| compound | space group | system | method | remark | result |
|---|---|---|---|---|---|
| Ca2LaInSi | I4mm | - | r2SCAN | - | a 4.671 Å; cell parameter along the c axis 13.61 Å; ρ 4.048 g/cm³; mean nearest-neighbor separation 2.959 Å; minimum distance from In to its nearest neighbors 2.609 Å; first-shell In bond distance (max.) 2.609 Å |
| α-Sr2CrO4 | I4/mmm, no. 139 | ↑↑↓ | HSE06 | - | total magnetic moment per atom 0.10 μ_B/atom |
| LiFeI4 | P2/m, no. 10 | antiferromagnetic order between adjacent (010) planes | HSE06 | - | theoretical band gap 1.36 eV |
| Nb4CrMoB4 | P4/m, no. 83 | same cell size and shape as Nb4CrCuB4 | PBEsol | - | density of states N(E) averaged over approximately E_F ± 0.2 eV 0.331 states/eV per atom; modulus of rigidity (Hill average) 214.9 GPa; VRH Young's modulus 525.5 GPa; elastic stiffness coefficient c11 627.8 GPa; elastic stiffness coefficient c12 152.5 GPa; elastic stiffness coefficient c13 189.2 GPa |
| RuIr6Ag3 | P3m1, no. 156 | - | r2SCAN | - | volume per atom 15.0 A^3/atom |
| C10H8I2N2Pt | C2/c, no. 15 | at p = 6 GPa | rVV10 | doubtful | harmonic average of the effective mass of holes over crystal directions 1.864 mₑ |
| Li2ScGaSe2Te2 | P1, no. 1 | - | AM05 | doubtful: it includes the strain energy of another functional's geometry | formation energy from the elements -0.94 eV atom⁻¹ |
| WZr2Mo2C5 | R3m, no. 160 | - | PET-OMAD-S (machine-learned potential) | - | modulus of rigidity (Hill average) 118.0 GPa; VRH Young's modulus 310.2 GPa; elastic stiffness coefficient c11 444.6 GPa; elastic stiffness coefficient c12 192.4 GPa; elastic stiffness coefficient c13 202.4 GPa; elastic stiffness coefficient c33 430.4 GPa |